First-principles data

hafnium in P63/mmc, 1/3[-12-10](10-11) slip | PBEsol on r²SCAN geometries (remark: not checked against measurements) | unstable stacking fault energy (relaxed only along the normal) 834 mJ/m²
Ru(0001) (clean surface), C atom (in C4CrO4; bonded to O and Cr, and to 2 Ru of the surface) of reacted Cr(CO)6 (split into C4CrO4 (on Ru) and 2 × CO (on Ru)), adsorbed at a surface density of 0.99 × 10¹⁴ per cm² | RPBE ΔSCF on r²SCAN+rVV10 geometries (remark: not checked against measurements; other products may be lower) | core-level C 1s binding-energy shift (relative to C bonded to O and Cr in gaseous Cr(CO)6, after adding the adsorbate-free surface's work function) -3.52 eV
180° DW on (11-20) in wurtzite-type Al0.750Mg0.125Ti0.125N, armchair inversion domain wall, one random 240-site supercell | r²SCAN+rVV10 (remark: not checked against measurements) | wall energy 261 mJ/m² | mean barrier for the wall to move one step, held flat 216 mJ/m²
a-InGaZnO (In:Ga:Zn = 2:1:1), O atom (bonded to 3 In and 1 Ga; 3.60 Å from the defect) at interstitial H (charge +1; as a hydroxyl; nearest metals Zn at 2.5 Å, Ga at 2.5 Å, In at 2.6 Å, Ga at 2.7 Å and In at 2.8 Å) | DFT-r2SCAN (remark: not checked against measurements; a learned potential made the glass; without the cell's charged background, about 0.2 eV higher per unit of positive charge; with the core hole its sign may differ) | initial-state O 1s binding-energy shift (relative to its element's mean in the defect-free film) 0.26 eV | initial-state O 1s binding-energy shift (relative to the same atom without the defect) 0.03 eV
polar Pca2_1 Hf0.5Zr0.5O2(001) slab between the (110) faces of two molybdenum electrodes shorted together, 8 cation planes thick, ordered alloy, bcc Mo strained to fit the film, abrupt single-domain model, polarization counted from cubic fluorite, with 1/6 O added for each outermost cation at its top interface, polarized away from the top interface, at the interface that the polarization points toward | r²SCAN+rVV10 (remark: not checked against measurements) | areal density of contacts from the film's O to the electrode's Mo 11.4 per nm² | shortest length of contacts from the film's O to the electrode's Mo 2.12 Å | mean length of contacts from the film's O to the electrode's Mo 2.18 Å | areal density of contacts from the film's Zr to the electrode's Mo 13.9 per nm² | shortest length of contacts from the film's Zr to the electrode's Mo 2.79 Å | mean length of contacts from the film's Zr to the electrode's Mo 3.18 Å
gas-phase reaction PtMe2(cod) + NH3 → PtMe(NH2)(cod) + CH4, cod: 1,5-cyclooctadiene | CCSD(T)//PBE0-D3(BJ) (remark: not checked against measurements) | reaction enthalpy at 298 K -16.8 kJ/mol
gas-phase reaction SnHEt3 → SnEt3 + H | a collision-limit estimate on ωB97M-V//PBE0-D3(BJ) (remark: not checked against measurements) | log10 of an upper bound on the high-pressure rate constant in s⁻¹ (200 °C) -18.6 | log10 of an upper bound on the high-pressure rate constant in s⁻¹ (300 °C) -12.5 | log10 of an upper bound on the high-pressure rate constant in s⁻¹ (400 °C) -8.2
amorphous SiO2 with a methylated surface, used as a model of SiOCH, having 2.8 Si-CH3 and 1.4 OH per square nanometer, AsH3 adsorbed, 1.45 nm² surface unit cell | ωB97M-V//r²SCAN+rVV10 (remark: not checked against measurements; one patch of a glass that a learned potential made; the slab may have a lower form) | molecular adsorption energy (negative if bound) -0.39 eV